First-principles data

| crystal | case | theory | remark | result |
|---|---|---|---|---|
| V_O + 2 Cl near the a-SiO$_{2}$/a-InGaZnO$_{4}$ interface | 1.3 angstroms inside the InGaZnO$_{4}$ (amorphous) from interface 1 | HISS | one site in one model; a metastable level in HSE06; its depth differs with its charge; the same calculation in HSE06 missed its lab check | (+1/0) charge transition level above the a-InGaZnO$_{4}$ VBM 1.57 eV |
| N_O near the a-Al$_{2}$O$_{3}$/a-InGaZnO$_{4}$ interface | 6.6 angstroms inside the InGaZnO$_{4}$ (amorphous) from interface 2 | TASK | one site in one model; a metastable level in HSE06; includes a wider rearrangement of the stack; an unsure charge correction; its depth differs with its charge; the same calculation in HSE06 missed its lab check | (+3/+2) charge transition level above the a-InGaZnO$_{4}$ VBM 1.42 eV; (+2/+1) charge transition level above the a-InGaZnO$_{4}$ VBM 1.38 eV |